Simulation summary

| crystal | system | method | remark | complexation free energy at 25 °C (reactant complex minus separated reactants) [kJ mol⁻¹] | activation free energy ΔG‡ for breaking the Zr-O bond at 25 °C (referenced to infinitely separated reactants) [kJ mol⁻¹] | relative free energy of the product complex (PC) at 25 °C, with the sum of the isolated reactants set to zero [kJ mol⁻¹] |
|---|---|---|---|---|---|---|
| Zr-O bond-breaking step in wet etching of ZrO2 (modeled by the Zr(OH)3-OZr(OH)3 cluster) by liquid water | 4 extra explicit H2O, pure water, hydrolysis reaction | LC-ωPBE-D3(BJ)/SMD//B3LYP-D4 | this method missed its lab check; includes the metal's uptake of water; the metal may hold too few waters; forms with a further bridge, which can be much lower, were left out | -87.9 | -37.7 | -64.6 |